With B2GP-PLYP-D3(BJ)//ωB97X-D3(BJ), we obtain for the gas-phase dissociative ionization e⁻ + TiCpF → TiF + Cp⁺ + 2 e⁻ (remark: not checked against measurements) a thermochemical threshold at 0 K of 12.72 eV.

With ωB97M-V//ωB97X-D3(BJ), we obtain for the gas-phase dissociative electron attachment e⁻ + SnMe3(OSiH3) → SnMe3⁻ + SiH3O (remark: not checked against measurements) a thermochemical threshold at 0 K of 2.81 eV.

With PBE0-D3(BJ)//ωB97X-D3(BJ), we obtain for electron-impact dissociative attachment of CFI3 gas forming CI3 and F⁻ (remark: not checked against measurements) a thermochemical threshold at 0 K of 0.86 eV.

Calculations on the gas-phase dissociative electron attachment e⁻ + TaI5 → TaI4⁻ + I with r2SCAN-D4//ωB97X-D3(BJ) (remark: not checked against measurements) yield a thermochemical threshold at 0 K of -0.39 eV.